## α-cristobalite SiO2(101) at a hydroxyl coverage of 4.9 nm⁻² (one OH per silanol Si), reaction O-Ge(OEt)3* + Te(SiMe3)2 → O-Ge(OEt)2(Te(SiMe3))* + SiMe3(OEt) (ligand swap with a co-reactant; following O-H* + Ge(OEt)4 → O-Ge(OEt)3* + EtOH; the grafted Ge is bonded to one O of the surface), 1.63 nm² cell
HSE06-D3(BJ)//r2SCAN+rVV10 results
lowest unoccupied level of the slab (after the step, with any gaseous product gone, relative to vacuum): -1.31 eV